Simulation summary

With HSE06, we obtain for a Ge vacancy (V_{Ge}) in zinc-blende SiGe (space group #216) (ordered alloy, q = -3, S = 1/2, near-C2v) (remark: a lower, rearranged state exists; the state is in doubt) a summed spin population Σρ(Ge) of 0.38 electrons and a summed spin population Σρ(Si) of 0.62 electrons.
With DD-PBE0 on HSE06 geometries, we obtain for a Ge–vacancy defect pair (Ge_{Si}–V_{N}) in β-silicon nitride (0 charge state, spin-1/2, at the N site with 3 Si neighbors at an average distance of 1.73 Å, near-Cs symmetry) a summed spin population Σρ(Ge) of 0.09 electrons, a summed spin population Σρ(N) of 0.31 electrons and a summed spin population Σρ(Si) of 0.60 electrons.
Calculations on a vacancy of O next to interstitial H in alpha-quartz GeO2 (space group P3121) (charge 0, spin 1/2, about C1 symmetry) with DD-PBE0 on HSE06 geometries (remark: this charge is never the stable one) yield a summed spin population Σρ(Ge) of 0.62 electrons, a summed spin population Σρ(H) of 0.00 electrons and a summed spin population Σρ(O) of 0.38 electrons.